Calculated properties

Formula  System  Theory  Remark  Result
dimerized Si(100)-(2×1) with one terminal Si-H bond per dimer atom  etch step (*Si)2(*SiH)Si• + SF4(g) → (*Si)2(*SiH)SiF + SF3(g) (the dangling bond taking F from SF4), cell area 1.18 nm²  HSE06-D3(BJ)//r2SCAN+rVV10  this method missed its lab check on barriers; its electronic state is in doubt; semilocal DFT tends to lower or remove radicals' barriers  reverse activation energy relative to the adsorbed products 1.79 eV
clean GaAs(111)B-(2×2) surface  reaction H2O(g) → OH* + H* (dissociative adsorption) at two atoms of one trimer (bare As and bare As), 1.66 nm² supercell  rev-vdW-DF2//r2SCAN+rVV10  r2SCAN+rVV10 missed its lab check on barriers; other bonds change too  E$_{a}$,rev 0.39 eV
hydroxylated β-Ga2O3(010), with 5.8 terminal OH and 5.8 bridging OH per nm²  reaction O-H* + Ta(NMe2)5 → O-Ta(NMe2)4* + HNMe2 (first ligand exchange), 1.37 nm² cell  r2SCAN+rVV10  this method missed its lab check on barriers; other bonds change too  reverse activation energy from the adsorbed products 0.60 eV
Mo(110) with 3.6 Cl/nm² on the terrace  etch step *MoO2Cl + *Cl → MoO2Cl2(g) (the Mo is an adatom, and takes Cl from the terrace), 1.12 nm² supercell  RPBE//r2SCAN+rVV10  not checked against measurements  reverse activation energy from the adsorbed products 0.08 eV
hydroxylated monoclinic HfO$_{2}$(001), with 7.6 bridging OH per nm²  reaction O-H* + O-SiH(NMe2)2* → (O)2SiH(NMe2)* + HNMe2 (later ligand exchange; following O-H* + SiH(NMe2)3 → O-SiH(NMe2)2* + HNMe2; the grafted Si is bonded to one O of the surface), cell area 1.06 nm²  rev-vdW-DF2//r2SCAN+rVV10  r2SCAN+rVV10 missed its lab check on barriers; a higher saddle may lie on the way; a lower path may exist; the by-product is still bonded  reverse activation energy relative to the adsorbed products 0.57 eV
α-quartz SiO2(0001) with 9.7 F per nm²  etch step (*O)2SiF2 + HF(g) + NH3(g) → (*O)SiF3 + *OH + NH3(g) (HF breaking the Si-O back bond, with NH3 as the proton's relay), 1.44 nm² cell  RPBE//r2SCAN+rVV10  r2SCAN+rVV10 missed its lab check on barriers; a barrierless path may exist; a higher saddle may lie on the way; the saddle covers only a later part of the step; the saddle covers only part of the step  reverse activation energy relative to the adsorbed products 0.23 eV
a Si dangling bond (backed by two Si and one O) near the interface of Al2O3 on Si(001)  0.6 Å into the Si from interface 1, the upper (001) face of Si against Al2O3, total charge 0, reaction: among the atoms of Si-H + HCl, a step that breaks Si-H and O-H and forms Si-Cl, Al-O and H-H  HSE06  one path at one site in one model; a more direct path may be much lower; the products have a lower arrangement; not checked against measurements  E$_{a}$,rev 0.63 eV
clean (0001) face of β-Si$_{3}$N$_{4}$  reaction SiCl3* → SiCl2* + Cl* (further dissociation; following Si2Cl6 → SiCl3* + SiCl3*; the grafted Si is bonded to one N of the surface; SiCl3 = trichlorosilyl), 1.50 nm² supercell  r2SCAN+rVV10  not checked against measurements; other bonds change too; the starting surface has a lower form  E$_{a}$,rev 3.44 eV
an O vacancy near the interface of orthorhombic Hf0.5Zr0.5O2(100) on amorphous SiO2  1.8 Å into the amorphous SiO2 from interface 1, total charge 0, reaction: Si-Si + HF → Si-F + H-Si  r2SCAN  one path at one site in one model; an end point may not be fully relaxed; may include a change elsewhere in the stack; the path dips below its end; the products have a lower arrangement; not checked against measurements  E$_{a}$,rev 1.71 eV; energy of reaction (final minus initial state) -0.08 eV
clean Si(001)-2×1, strained by +3.0% in its plane  reaction Al (second layer) + Si (top layer) → Al (top layer) + Si (second layer) (direct exchange between the top two layers; the two bonded atoms swap places directly, with no adatom or vacancy to help), 2.51 nm² cell  RPBE//r2SCAN+rVV10  not checked against measurements; a bare dimer is flat rather than buckled in some state; its electronic state is in doubt; on this stretched face a flat dimer may be lower  reverse barrier (largest rise from a minimum to a saddle) 1.90 eV
otherwise clean Ge(001)-(2×1) surface  reaction BCl2* → BCl* + Cl* (decomposition of an adsorbed fragment; the group's Cl moves to a surface Ge atom that is three or more bonds from its site, and its B atom bonds to a surface Ge atom that is bonded to its site) at neighbouring atoms of two dimers in one row (Ge-BCl2 and Ge-Cl), 2.56 nm² supercell  RPBE//r2SCAN+rVV10  r2SCAN+rVV10 missed its lab check on barriers; other bonds change too  E$_{a}$,rev 0.66 eV
m-ZrO$_{2}$($\bar{1}$11) surface, adsorbate-free  reaction Ti(OiPr)4 → Ti(OiPr)3* + OiPr* (dissociative adsorption), cell area 1.33 nm²  r2SCAN+rVV10  this method missed its lab check on barriers; a higher saddle may lie on the way; the saddle covers only a later part of the step; the saddle covers only part of the step  E$_{a}$,rev 0.40 eV
wurtzite ZnO(10$\bar{1}$0) with a hydroxylated surface: terminal OH 3.0 nm⁻², bridging OH 3.0 nm⁻², H$_{2}$O 3.0 nm⁻²  reaction O-H* + SiH2(NEt2)2 → O-SiH2(NEt2)* + HNEt2 (first ligand exchange), 1.34 nm² supercell  RPBE//r2SCAN+rVV10  r2SCAN+rVV10 missed its lab check on barriers; a higher saddle may lie on the way; a lower path may exist; crowded by its periodic images; the by-product is still bonded  reverse barrier (largest rise from a minimum to a saddle) 0.22 eV
an O vacancy near the interface of SiO2 on the polar faces of 4H-SiC  5.2 Å into the amorphous SiO2 from interface 1, the Si face, (0001), of 4H-SiC against SiO2, total charge 0, reaction: Si-Si + NH3 → Si-NH2 + H-Si  r2SCAN+rVV10  one path at one site in one model; an end point may not be fully relaxed; more than one step, with one saddle converged; not checked against measurements  E$_{a}$,rev 2.30 eV
hydroxylated anatase TiO$_{2}$(001) (4.7 terminal OH nm⁻²)  reaction OH* + AcOH → OAc* + H2O (surface group's replacement), 1.28 nm² supercell  rev-vdW-DF2//r2SCAN+rVV10  not checked against measurements; a higher saddle may lie on the way; the saddle covers only a later part of the step; the saddle covers only part of the step  reverse activation energy from the adsorbed products 0.05 eV
RuAl(110) with a terrace F coverage of 1.0 nm⁻²  etch step *RuF + *F → RuF2(g) (the Ru is an adatom, and takes F from the terrace), 1.00 nm² supercell  RPBE//r2SCAN+rVV10  not checked against measurements; its electronic state is in doubt; r2SCAN+rVV10's magnetism here may be an artefact; the product is barely a minimum  reverse activation energy from the adsorbed products 0.04 eV